F at the coincidence interface of Rh(111) with Ta-terminated WC-type TaN(0001), most stable site, one solute atom per 1.00 nm², matched at 16:13 surface cells, rotated by 13.9°, TaN strained by 1.5% and 1.5%; r2SCAN (remark: an idealized interface, with no sites tried inside the TaN); solute-to-nearest-Ta distance for the F solute: 2.03 Å; solute-to-nearest-N distance for the F solute: 2.47 Å; solute-to-nearest-Rh distance for the F solute: 2.75 Å; Bader charge on the F solute atom: -0.80 e; atomic volume of the F solute (Voronoi): 11.2 Å³